Calculated properties

Task: estimate the hybrid DFT (HSE06) result for sodium incorporated on the aluminum sublattice (NaAl) in wurtzite aluminium nitride (space group P6₃mc) (charge -1, spin 1/2, about Cs symmetry, nucleus: Al with 4 N at 1.88 to 1.90 Å, 4.57 Å from the atom with the most spin, mean of 2 alike).
Answer: aluminum-27 nuclear quadrupole coupling eQV_zz/h -2.32 MHz, asymmetry parameter of the electric-field-gradient (EFG) tensor 0.82, net spin within the atom's Voronoi cell 0.004 electrons, spin-up minus spin-down p occupation in the atom's PAW sphere 0.003 electrons and d-orbital spin population in the atom's PAW sphere 0.001 electrons

Q: What does r2SCAN on HSE06 geometries give for vanadium incorporated on the aluminum sublattice in α-aluminium oxide (space group R-3c) (charge 0, spin 1, about C3 symmetry, nucleus: Al with 6 O at 1.85 to 1.99 Å, 2.69 Å from the atom with the most spin)?
A: The aluminum-27 nuclear quadrupole coupling eQV_zz/h is 2.67 MHz and the net spin within the atom's Voronoi cell is 0.000 electrons.